DFT results

With r2SCAN on HSE06 geometries, we obtain for a B substitutional on Si next to a B substitutional on Si in beta-SiC (3C polytype, charge -1, spin 1/2, about Cs symmetry, nucleus: C with 1 B at 1.79 Å and 3 Si at 1.88 Å, 2.72 Å from the atom with the most spin) (remark: in a test radical the isotropic part was over 25% off the all-electron value) a ¹³C isotropic hyperfine parameter a$_{iso}$ of 49.8 MHz and a ¹³C anisotropic hyperfine parameter b (A∥ = a + 2b) of 6.85 MHz.

With DD-PBE0 on HSE06 geometries, we obtain for O on C's site next to a vacancy of C in C in Fd-3m (charge +1, spin 1/2, about Cs symmetry, nucleus: C with 4 C at 1.54 to 1.57 Å, 4.39 Å from the atom with the most spin, mean of 2 alike) (remark: may be spin-contaminated) a ¹³C isotropic hyperfine parameter a$_{iso}$ of -16.7 MHz, a ¹³C anisotropic hyperfine parameter b (A∥ = a + 2b) of -3.00 MHz and a spin density integrated over the atom's Voronoi cell of -0.024 electrons.